Crystal & Method & Remark & Enthalpy barrier at 298 K for one step [kJ/mol] \\
\hline
gas-phase reaction cyclo[C(CH2CH3)(SiI3)CHCHCHCH] → cyclo[C(CHCH3)CHCHCHCH] + SiHI3 & ωB97M(2)//PBE0-D3(BJ) & the same calculation in ωB97M-V missed its lab check on main-group barriers & 300.8 \\